Calculated properties

Formula; Case; Functional; Smallest bond length d(Cl–Ti) [angstrom]; max. Cl-Ti bond distance [angstrom]
chlorinated rutile TiO2(110), with 2.6 terminal Cl and 2.6 bridging Cl per nm²; "surface Cl atom (bonded to 2 Ti; 0.6 Å below the surface's top heavy atom; one of 3 alike)"; r2SCAN+rVV10; 2.40; 2.44